Calculations on YSn2 [Cmcm] (face: (0 1 0), rich: Y) with r2SCAN yield a γ_(010) (most stable termination, Y-rich limit) of 0.84 J m⁻².